{"compound": "in-plane N_Se + V_Se pair in a suspended 2H-WSe2 monolayer", "method": "rev-vdW-DF2", "q at EF = E_VBM + Eg/2 [e]": -1}
{"compound": "CH4 adsorbed on Mo(110)-(2×1)-O with 0.5 ML O in threefold hollows", "system": "coverage 0.89 per nm², intact", "method": "r²SCAN+rVV10", "surface distortion energy [eV]": 0.00, "deformation energy of the adsorbate [eV]": 0.00, "interaction energy between the distorted adsorbate and distorted surface [eV]": -0.21, "Ec^nl contribution to E_ads [eV]": -0.14, "ΔZPE_ads [eV]": 0.02, "highest harmonic wavenumber of the adsorbate [cm⁻¹]": 3136}
{"compound": "gas-phase reaction CrO2Br2 → CrO2Br + Br", "method": "a collision-limit estimate on PBE0-D3(BJ)", "remark": "not checked against measurements", "common logarithm of an upper bound on the high-pressure-limit rate constant in s⁻¹ at 200 °C": -7.7, "common logarithm of an upper bound on the high-pressure-limit rate constant in s⁻¹ at 300 °C": -3.4, "common logarithm of an upper bound on the high-pressure-limit rate constant in s⁻¹ at 400 °C": -0.4}
{"compound": "the gas-phase ion-pair formation e⁻ + ReBr2 → ReBr⁺ + Br⁻ + e⁻", "method": "r²SCAN-D4//ωB97X-D3(BJ)", "remark": "not checked against measurements", "thermodynamic energy threshold E_thr at 0 K [eV]": 8.44}
{"compound": "OH-terminated amorphous SiO2 (4.1 OH nm⁻²)", "system": "H2 adsorbed on a full inhibitor layer of butylphosphonic acid (bound by BuPO3H2 + OH* → PC4H10O3* + H2O; 3.4 per nm²), 1.45 nm² cell", "method": "ωB97M-V//r²SCAN+rVV10", "remark": "r2SCAN+rVV10 missed its lab check on layers' densities and losses; one patch of a glass that a learned potential made; the slab has a lower form", "adsorption energy for molecular (undissociated) adsorption, negative if favorable [eV]": -0.15}
{"compound": "wurtzite AlN with Sc on 27.1% of the cation sites", "system": "(0001) film at 0% biaxial strain, one quasi-random Al35Sc13N48 cell, lowest unconstrained path found for polarization reversal in 48 formula units", "method": "r²SCAN+rVV10", "saddle-point volume per cation site [Å3]": 22.83, "(c/a)_TS": 1.567, "calculated band gap (at the transition state) [eV]": 3.27}
{"compound": "elementary step NH2N* + * → NH2* + N* on Rh(211)", "method": "rev-vdW-DF2", "remark": "this method missed its lab check", "barrier height from the adsorbed reactant to the transition state [eV]": 0.39}
{"compound": "interstitial metal atom, Na, in a-SiN:H with hydrogen concentration of 20 at.%", "system": "charge +1, mean over cells", "method": "r²SCAN+rVV10 on r²SCAN geometries", "remark": "not checked against measurements; the glass is a bond-switching model; the guest binds to a flaw of the glass in some cells", "effective migration barrier over 10 Å, measured from the lowest site [eV]": 1.29}
{"compound": "a shorted capacitor of wurtzite Al0.67Sc0.33N (0001) between Ti(0001) electrodes", "system": "8 cation planes thick, ordered alloy with zigzag chains of the rarer cation, hcp Ti strained to fit the film, single domain, planes counted from the interface that the polarization points away from", "method": "r²SCAN+rVV10", "remark": "not checked against measurements; an electrode reconstructed; an interface reacted", "average atoms-in-molecules (AIM) charge per cation in cation layer 7 [e]": 2.02, "average atoms-in-molecules (AIM) charge per cation in cation layer 8 [e]": 0.01}
{"compound": "RuCpEt(CO)2 adsorbed on bare RuO2(110)", "system": "coverage 0.85 per nm², intact", "method": "rev-vdW-DF2", "remark": "the same calculation in r2SCAN+rVV10 missed its lab check", "ΔE_ads (negative means binding) [eV]": -1.67}
{"compound": "Al8Mo3", "space_group": "C2/m", "system": "stoichiometric crystal, cell with β = 101°", "method": "PBEsol + transition-state theory with r²SCAN vibrations", "remark": "the same calculation in r2SCAN missed its lab check on diffusion in compounds; a lower path may exist", "Ea of the net-transport (non-tracer) diffusivity of Mo along a at 300 °C [eV]": 5.01, "log₁₀(Da / cm² s⁻¹) for net Mo transport at 100 °C (non-tracer)": -66.4, "log₁₀(Da / cm² s⁻¹) for net Mo transport at 300 °C (non-tracer)": -42.8, "log₁₀(Da / cm² s⁻¹) for net Mo transport at 400 °C (non-tracer)": -36.3}
{"compound": "TaAl3 (tantalum trialuminide)", "space_group": "I4/mmm", "system": "(110) cleavage, D022 structure", "method": "r2SCAN", "remark": "this method missed its lab check; leaves out plastic flow and lattice trapping", "lowest mode-I Griffith critical stress intensity KG among all crack-front directions [MPa m^0.5]": 0.98, "highest mode-I Griffith critical stress intensity KG among all crack-front directions [MPa m^0.5]": 1.03}
{"compound": "Pd4Sc5Si6", "space_group": "Immm", "system": "r2SCAN structure, axes a < b < c", "method": "HSE06", "Fermi velocity averaged over the Fermi surface [×10⁵ m/s]": 4.57}
{"compound": "amorphous In-Ga-Zn oxide (In:Ga:Zn = 1:3:2)", "system": "O atom (bonded to 3 In and 1 Ga at 1.86 to 2.26 Å), defect-free, quenched sample 1", "method": "r2SCAN", "remark": "such values missed their lab check; a learned potential made the glass", "¹⁷O NMR quadrupolar coupling parameter C_Q [MHz]": -2.91, "quadrupolar asymmetry parameter ηQ": 0.85}
{"compound": "an 8-layer stack of MoSe2 in AbA BcB CaC AbA BcB CaC AbA BcB stacking", "system": "sites lettered from the bottom, anions in capitals", "method": "r²SCAN+rVV10", "remark": "not checked against measurements", "interlayer E_bind (per interface) [meV/Å^2]": 21.81}
{"compound": "(0001) facet of LaF3", "system": "reaction La* + 3 F* + PMe3(g) → La vacancy + LaF3(PMe3)(g) at a top La atom (originally bonded to 9 F), 1.33 nm² cell", "method": "RPBE//r²SCAN+rVV10", "remark": "not checked against measurements", "energy change of the overall reaction per etched atom [eV]": 2.42}
{"compound": "aqueous cleavage of the Si-O bond of Si(OSiH3)2(SiH3)-OSiH3 (a cluster model of silicon's native oxide) by water (helped by H3PO4)", "system": "3 further explicit waters, etchant at 1 mol/L, direct path with no adduct", "method": "ωB97M-V/C-PCM//B3LYP-D4", "remark": "this method missed its lab check", "Gibbs energy change ΔG for forming the prereaction complex from the separated reactants at 25 °C [kJ/mol]": 38.8, "Gibbs energy of activation Δ‡G at 25 °C referenced to the separated reactants (Si–O bond making and breaking, 3 hydrogen transfers) [kJ/mol]": 103.9, "free energy of the product complex with respect to the isolated reactants at 25 °C [kJ/mol]": 41.5}
{"compound": "an O vacancy in amorphous In-Ga-Zn oxide (In:Ga:Zn = 1:1:2)", "system": "mean over O sites bonded to 1 In + 3 Zn", "method": "r2SCAN", "remark": "a learned potential made the glass; not checked against measurements", "ΔE relative to the O-site average, q = +2 [eV]": -0.10}
{"compound": "reduced-density amorphous InGaZnO4 (ρ = 5.53 g cm⁻³)", "system": "O atom (bonded to 2 In and 2 Ga; 3.39 Å from the defect) at an O vacancy (charge 0; the missing O was bonded to 2 In and 1 Ga; nearest metals In at 1.5 Å, In at 2.0 Å, Ga at 2.9 Å, Ga at 3.2 Å and In at 3.2 Å)", "method": "HSE06 on r²SCAN geometries", "remark": "such values missed their lab check; a learned potential made the glass; the sign means little, as η is near 1", "¹⁷O NMR quadrupolar coupling parameter C_Q [MHz]": 2.92}
{"compound": "rock-salt TiN", "space_group": "Fm-3m", "system": "r2SCAN structure", "method": "LAK", "specific Sharvin conductance, (001) plane [×10¹⁵ S/m²]": 1.13, "specific Sharvin conductance, (110) plane [×10¹⁵ S/m²]": 1.26, "specific Sharvin conductance, (111) plane [×10¹⁵ S/m²]": 1.32}
{"compound": "NiLaSi2", "space_group": "Cmcm", "system": "r2SCAN structure, axes c < a < b", "method": "LAK", "Fermi velocity averaged over the Fermi surface [×10⁵ m/s]": 5.91}
{"compound": "AlIr", "space_group": "Pm-3m", "system": "one F atom captured by the Ir monovacancy, F next to 6 Al, including the vacancy's formation, F taken from F2 gas, removed Ir referred to the pure element", "method": "r2SCAN", "remark": "not checked against measurements; the real crystal is probably full of vacancies, unlike this ideal one", "solution energy without ZPE correction [eV]": -0.84, "dissolution energy including zero-point vibrational energy [eV]": -0.83}
{"compound": "isolated neutral Si–Te diatomic system", "system": "lowest electronic state found", "method": "scalar-relativistic r²SCAN", "ε_HOMO(R = 2 Å) [eV]": -6.29}
{"compound": "a single Ti adatom on Ru(0001), with a quarter layer of O in hcp hollows (2×2)", "system": "including any reaction with the surface", "method": "RPBE", "remark": "the same calculation in r2SCAN+rVV10 missed its lab check; it reacts with the surface, and a lower structure may well be missing", "energy released on adsorbing a free atom from vacuum (positive if exothermic) [eV]": 6.34}
{"compound": "ZB gallium arsenide", "system": "migration of the B interstitial, path: the lowest for long-range travel, charge -1", "method": "r2SCAN", "activation energy for migration [eV]": 0.92}
{"compound": "phosphosilicate glass with one P to eight Si (modelled as Si32P4O74)", "system": "reaction Si-O + H2 → Si-H + H-O of one molecule with one Si-O bond, at one 1.63 Å bond picked for a low transition state, with the attacked Si bonded to 4 O, and the leaving O to 2 Si at an angle of 132° to the bond", "method": "r²SCAN+rVV10", "remark": "this method missed its lab check on reaction energies; the glass is a bond-switching model", "ΔGr (T = 25 °C, pi = 1 bar for every gas) [eV]": 1.33, "ΔGr (T = 400 °C, pi = 1 bar for every gas) [eV]": 1.78, "ΔGr (T = 900 °C, pi = 1 bar for every gas) [eV]": 2.37}
{"compound": "anatase TiO2", "system": "(112) film at +1% biaxial strain, space group C2/c", "method": "r²SCAN+rVV10", "remark": "not checked against measurements", "calculated band gap [eV]": 2.53}
{"compound": "gas-phase reaction WHCl5 → WCl5 + H", "method": "PBE0-D3(BJ)", "W-H bond length to the leaving ligand in the reactant [angstrom]": 1.655, "sum of Wiberg-Mayer bond orders to the leaving ligand": 0.76, "relaxed force constant of the bond that breaks [N/m]": 264, "Q_Bader(L), L = leaving ligand, reactant geometry [e]": -0.15, "electronic bond dissociation energy without fragment relaxation [kJ/mol]": 220}
{"compound": "amorphous 2:3:1 indium-gallium-zinc oxide", "system": "O atom (bonded to 2 In and 1 Ga at 1.82 to 2.10 Å), defect-free, quenched sample 1", "method": "r²SCAN with semicore states", "remark": "such values missed their lab check; a learned potential made the glass", "¹⁷O NMR quadrupolar coupling parameter C_Q [MHz]": 5.37}
{"compound": "amorphous GaZnO_x (Ga/Zn = 2/1)", "system": "Zn atom (bonded to 4 O and 1 H; to 4 O without the defect; 1.92 Å from the defect) at interstitial H (charge -1; as H on metal; nearest metals Zn at 1.7 Å, Zn at 1.8 Å, Zn at 1.9 Å, Ga at 3.1 Å and Ga at 3.5 Å)", "method": "r2SCAN", "remark": "not checked against measurements; a learned potential made the glass; usually not the lowest form at this charge; includes a lasting rearrangement of the glass; without the cell's charged background, about 0.2 eV higher per unit of positive charge; with the core hole its sign may differ", "Zn 1s BE shift (initial state only) vs. mean Zn BE of the defect-free film [eV]": 0.19, "initial-state Zn 1s core-level binding energy shift relative to the same atom in the defect-free structure [eV]": 0.21}
{"compound": "Ru adatom on Ti(0001)", "system": "unreacted with the surface", "method": "RPBE", "remark": "the same calculation in r2SCAN+rVV10 missed its lab check; the slab's magnetism may be an artefact", "energy released on adsorbing a free atom from vacuum (positive if exothermic) [eV]": 6.37}
{"compound": "TaC (tantalum carbide)", "space_group": "Fm-3m", "system": "Au diffusion via vacancies, on C's site, paired with a vacancy of C", "method": "r2SCAN", "gold Bader net charge in the minimum-energy state [e]": -1.13, "magnetic moment of the gold atom in the minimum-energy configuration [Bohr magnetons]": 0.0, "ΔV_rel (ground state) [Å3]": 15.2, "minimum Au-Ta distance in the ground state [angstrom]": 2.50, "minimum Au-C distance in the ground state [angstrom]": 3.16}